[MACE-MPA-0 (machine-learned potential)] Cd2Pb2S3Se in P3m1: average volume per atom = 31.4 Å³ per atom